Calculated properties

Within r2SCAN, CaCu5-type YCo₅ is found to have a ρ_calc of 7.68 g/cm3, an energy above the convex hull of competing phases of 16 meV atom⁻¹, an atomisation energy per atom of 4.71 eV atom⁻¹ and a D(EF) of 0.87 per eV per atom. In experiments on it, the density is 7.59 g/cm³ (hexagonal).